First-principles data

With rev-vdW-DF2, we obtain for the elementary step *ZnF → *Zn + *F on W(110) a TS Zn···F distance (bond cleavage) of 2.56 angstrom, a modulus of the imaginary harmonic frequency of the transition structure on a rigid slab of 39 cm⁻¹, a q_Bader(ads) at the TS of -0.52 e and a zero-point energy correction to the forward activation energy of -0.01 eV.

With rev-vdW-DF2 on r2SCAN+rVV10 geometries, we obtain for the reaction Si-F + H2O → Si-OH + HF of one molecule with one Si-F bond in FSG (SiOF) with 7 at.% F (modeled as Si36F8O68) (single 1.58 Å bond chosen as typical, d(Si–F) = 1.58 Å and d(Si–O) = 1.60, 1.60, 1.63 Å at the attacked Si, leaving F coordinated to 1 Si) (remark: barely checked against measurements; the glass is a bond-switching model; probably about 0.2 eV too low, to judge by coupled cluster on molecules) a transition state energy ETS (referenced to the free gas and pristine glass) of 0.86 eV and an energy barrier relative to the most stable pre-reaction complex at the bond of 1.27 eV.

Calculations on aniline adsorbed on (101) surface of α-cristobalite SiO2 with an areal chlorine density of 4.9 nm⁻² (A = 1.63 nm² per cell) with r2SCAN+rVV10 yield a Δμz of the cell on adsorption, with z along the outward normal and positive meaning positive end outward of -0.02 e Å, a ZPE correction to the adsorption energy of 0.02 eV and a ΔS_ads^harm at 250 °C, 1 bar of -155 J/(mol K).

Calculations on the gas-phase dissociative ionization e⁻ + PCl2(OSiMe3) → PCl2⁺ + OSiMe3 + 2 e⁻ with r2SCAN-D4//ωB97X-D3(BJ) (remark: not checked against measurements) yield a thermodynamic threshold energy at 0 K of 12.84 eV.